Zn₂NiSeO₆ (space group C2/c, #15) / r2SCAN+U / ρ 5.75 g/cm³ / formation energy with respect to competing phases 35 meV per atom
Bi2O3 (space group Pbca) / DFT (PBEsol) / ρ 8.72 g/cm³ / formation energy with respect to competing phases 35 meV per atom [experiment: Bi2O3 (α (bismite), P21/c): density = 9.371 g/cm³ (298 K, X-ray density)]
Cs₃CdBiTe (space group Pmc2₁, #26) / r2SCAN meta-GGA / ρ 4.93 g/cm³ / formation energy with respect to competing phases 65 meV per atom / E_coh 2.06 eV atom⁻¹
L21 Ru₂ZrSn / r2SCAN+rVV10 / ρ 10.37 g/cm³ / formation energy with respect to competing phases -202 meV per atom / E_coh 6.39 eV atom⁻¹
BiIr3S6 (space group P-31c) / r2SCAN meta-GGA / ρ 7.58 g/cm³ / formation energy with respect to competing phases 96 meV per atom / E_coh 4.56 eV atom⁻¹
alpha-V2O5 (space group Pmmn) / r2SCAN+rVV10 / ρ 3.50 g/cm³ / formation energy with respect to competing phases 13 meV per atom / E_coh 5.92 eV atom⁻¹ [experiment: density = 3.36 g/cm³ (293 K), cohesive energy = 3802 kJ/mol, or 5.629 eV per atom (orthorhombic, atomization energy at 0 K)]
Ti₄VC₄N (space group I4/m, #87) / r2SCAN meta-GGA / ρ 5.17 g/cm³ / formation energy with respect to competing phases 52 meV per atom / E_coh 6.94 eV atom⁻¹ / Fermi-level density of states 0.31 per eV per atom
PbGeTeSe (space group R3m) / r2SCAN+rVV10 / ρ 7.10 g/cm³ / formation energy with respect to competing phases 55 meV per atom / E_coh 3.39 eV atom⁻¹
Ac₄IrCSeI (space group P3m1, #156) / r2SCAN meta-GGA / ρ 8.62 g/cm³ / formation energy with respect to competing phases 89 meV per atom / E_coh 5.21 eV atom⁻¹ / Fermi-level density of states 0.30 per eV per atom
Hg₃Cd₂ZnP₁₂ (space group C222₁, #20) / r2SCAN+rVV10 / ρ 5.44 g/cm³ / formation energy with respect to competing phases 51 meV per atom / E_coh 2.81 eV atom⁻¹
Ag₇TlSe (space group P4/nmm, #129) / r2SCAN+rVV10 / ρ 9.83 g/cm³ / formation energy with respect to competing phases 11 meV per atom / E_coh 3.12 eV atom⁻¹ / Fermi-level density of states 0.22 per eV per atom
Ra₄PdPt₄Cd (space group C2/m, #12) / DFT (PBEsol) / ρ 11.90 g/cm³ / Fermi-level density of states 0.30 per eV per atom
Sr₃TiV₂O₉ (space group P-3m1, #164) / r2SCAN meta-GGA / ρ 5.35 g/cm³ / formation energy with respect to competing phases 1 meV per atom / E_coh 6.17 eV atom⁻¹ / Fermi-level density of states 0.15 per eV per atom
LiY₂O₃ (space group Immm, #71) / r2SCAN meta-GGA / ρ 5.43 g/cm³ / E_coh 6.18 eV atom⁻¹ / Fermi-level density of states 0.183 per eV per atom
RhVO₄ (rhodium vanadate) (space group Pnc2, #30) / r2SCAN+U / ρ 6.00 g/cm³ / formation energy with respect to competing phases 10 meV per atom
CaPtBi (space group F-43m, #216) / r2SCAN meta-GGA / ρ 9.58 g/cm³ / formation energy with respect to competing phases 30 meV per atom / E_coh 4.19 eV atom⁻¹ / Fermi-level density of states 0.64 per eV per atom
Cs₂Se₆O₁₂(SeO₄) (space group P3, #143) / r2SCAN meta-GGA / ρ 3.19 g/cm³ / formation energy with respect to competing phases 51 meV per atom / E_coh 3.47 eV atom⁻¹
LiMg₃Ti₂B₁₂ (space group P6mm, #183) / r2SCAN meta-GGA / ρ 3.09 g/cm³ / formation energy with respect to competing phases 48 meV per atom / E_coh 5.48 eV atom⁻¹ / Fermi-level density of states 0.14 per eV per atom
CdTe (cadmium telluride) / r2SCAN+rVV10 / ρ 5.75 g/cm³ / formation energy with respect to competing phases -287 meV per atom / E_coh 2.43 eV atom⁻¹ [experiment: density = 5.87 g/cm³ (zincblende), cohesive energy = 2.2 eV per atom]
NiW₂O₆ (space group P4₂/mnm, #136) / r2SCAN+U / ρ 8.72 g/cm³ / formation energy with respect to competing phases 8 meV per atom
Rb4FeCrO8 (space group Cm) / r2SCAN+U / ρ 3.67 g/cm³ / formation energy with respect to competing phases 54 meV per atom
YBi₅Ti₃MoO₁₈ (space group P1, #1) / r2SCAN meta-GGA / ρ 7.61 g/cm³ / formation energy with respect to competing phases 14 meV per atom / E_coh 5.43 eV atom⁻¹
Ti₅MoB₄C₂N₂ (space group R-3m, #166) / r2SCAN meta-GGA / ρ 5.51 g/cm³ / formation energy with respect to competing phases 62 meV per atom / E_coh 6.78 eV atom⁻¹ / Fermi-level density of states 0.20 per eV per atom
NbVO₅ (space group Pnma, #62) / r2SCAN+U / ρ 3.59 g/cm³ / formation energy with respect to competing phases 23 meV per atom